DFT results

formula  case  functional  remark  result
amorphous In-Zn oxide (In:Zn = 1:5)  Zn atom (bonded to 3 O; to 4 O without the defect; 2.29 Å from the defect) at an O vacancy holding two H (charge 0; as two H on metals; the missing O was bonded to 4 Zn; nearest metals Zn at 1.7 Å, Zn at 2.0 Å, Zn at 2.1 Å, Zn at 2.6 Å and In at 3.1 Å)  LAK on r2SCAN geometries  such values missed their lab check; a learned potential made the glass  ⁶⁷Zn C_Q 50.0 MHz
otherwise H-covered Si(110)  band of the bend of SiH bonded to three Si (4 modes per cell) beside the reacting site before the step Ge2H6(g) → GeH3* + GeH3* (at two bonded surface atoms (bare Ge and bare Ge)), 1.3 nm² cell  PBEsol  -  intensity-weighted band centre (harmonic) 590 cm-1